Formula & Symmetry & System & Functional & Remark & Surface formation energy [J m-2] \\
\hline
TaCo4Al3 & I4/mmm, No. 139 & (100) face, t_film = 8.2 Å & r²SCAN+rVV10 & doubtful: it includes the strain energy of another functional's geometry & 2.66 \\
Pt5Al & C2/m, No. 12 & (100) face, t_film = 11.5 Å & HISS & doubtful: it includes the strain energy of another functional's geometry & 1.72 \\
Ti2VSi2Ge & Cmmm, No. 65 & (100) face, t_film = 10.6 Å & DFT (PBEsol) & - & 1.72 \\
V4Fe5Ga & P4/mmm, No. 123 & (101) face, t_film = 8.4 Å & PET-OMat-S (machine-learned potential) & - & 2.65 \\
SrPdAgAs2 & P4/nmm, No. 129 & (100) face, t_film = 8.8 Å & r2SCAN meta-GGA & - & 0.83 \\
Mg5ZnGa6 & Immm, No. 71 & (001) face, t_film = 6.3 Å & N12 & doubtful: it includes the strain energy of another functional's geometry & 0.88 \\
Sr4RhAg & C2/c, No. 15 & (010) face, t_film = 14.4 Å & optB88-vdW & doubtful: it includes the strain energy of another functional's geometry & 0.59 \\
HfIr8 & I4/mmm & (100) surface, 8.2 Å film & r²SCAN+SOC & doubtful: it includes the strain energy of another functional's geometry & 3.09 \\